Computed values

r2SCAN meta-GGA predicts that VHfTaO6 (P42nm) has a calculated energy gap of 0.70 eV.